Calculated properties

Calculations on a neutral vacant silicon site in ordered Sn0.5Si0.5O2 (space group C222_1) (24-atom cell, from the pure elements) with GGA-PBE yield a formation energy of 14.22 eV.
With GGA-PBE, we obtain for a neutral Cu interstitial in PbSi3C4 (space group Pmm2) (32-atom cell, from the pure elements) (remark: doubtful: it includes the strain energy of another functional's geometry) a formation energy of 4.73 eV.
With PET-OMat-S (machine-learned potential), we obtain for a neutral vacant tantalum site (next to 3 C and 1 N) in Ta2CN (space group P3m1) (36-atom cell, from the pure elements) a formation energy of 3.02 eV.
With SevenNet-l3i5 (machine-learned potential), we obtain for a neutral vacant silicon site (site 1 of 3) in Ru2Co3Si5 (space group P4/mmm) (40-atom cell, from the pure elements) a formation energy of 0.06 eV.
Calculations on a neutral molybdenum-on-cobalt antisite in HfMoCo4 (space group F-43m) (24-atom cell, from the pure elements) with GGA-PBEsol yield a formation energy of 0.57 eV.
Calculations on neutral hydrogen in an interstitial position in Ga2AlP3 (space group Imm2) (30-atom cell, from the pure elements) with GGA-PBEsol yield a formation energy of 1.83 eV.
Calculations on a neutral vacant phosphorus site (next to 2 Al and 2 In) in InAl2P3 (space group Imm2) (30-atom cell, from the pure elements) with MACE-MPA-0 (machine-learned potential) yield a formation energy of 2.40 eV.
With GGA-PBEsol, we obtain for a neutral vacant hydrogen site in NaHS (space group P2_1/m) (36-atom cell, from the pure elements) a formation energy of 1.65 eV.
Calculations on a neutral Al-on-In antisite (6-fold site) in ScIn2AlO6 (space group Cm) (30-atom cell, from the pure elements) with GGA-PBE (remark: doubtful) yield a formation energy of -3.09 eV.
With DFT-LDA, we obtain for a neutral oxygen self-interstitial in ordered Hf0.5Zr0.25Ti0.25O2 (space group I-42m) (24-atom cell, from the pure elements) (remark: doubtful: it includes the strain energy of another functional's geometry) a formation energy of 0.92 eV.
With r²SCAN+D3(BJ), we obtain for a neutral vacant copper site in Cu2O (space group Pn-3m) (24-atom cell, O-rich) a formation energy of -0.01 eV.
Calculations on a neutral S vacancy in a sheet of Sn2SeS3 (36-atom cell, from the pure elements) with GGA-PBE yield a formation energy of 1.38 eV.